Calculated properties

Task: estimate the PBEsol result for the 180° domain wall on (010) in polar orthorhombic (Pca21) ZrO2 (with the tetragonal pattern reversed and the polar layers shifted by half a cell, strained across the polar axis by 0% along a and +1.5% along b) (remark: not checked against measurements; the cell's two walls differ; a lower form on the path isn't counted).
Answer: domain wall formation energy per unit area 327.4 mJ/m² and domain-wall migration barrier for a one-step shift of the whole wall, with O staying in its cation tetrahedron 257.7 mJ/m²

Q: What does PBEsol give for the 180° (010) wall between ferroelectric domains of Pca21 orthorhombic HfO2 (with the tetragonal pattern reversed and the polar layers in register, which is locally Pbca, strained across the polar axis by -3% along a and 0% along b) (remark: not checked against measurements)?
A: The domain wall formation energy per unit area is -50.2 mJ/m², the coherent wall-motion barrier per step with O passing through the cation plane is 244.4 mJ/m² and the polarisation change across the domain wall, with oxygen crossing the cation plane is 134.9 μC cm⁻².

Task: estimate the r2SCAN result for the 180° (100) wall between ferroelectric domains of Pca21 orthorhombic Hf0.5Zr0.5O2 (with the tetragonal pattern kept and the polar layers in register, cations ordered in planes that alternate along c) (remark: not checked against measurements).
Answer: domain wall formation energy per unit area 225.3 mJ/m², domain-wall migration barrier for a one-step shift of the whole wall, with O staying in its cation tetrahedron 104.4 mJ/m² and polarization discontinuity across the wall, O retained in its cation tetrahedron 103.7 μC cm⁻²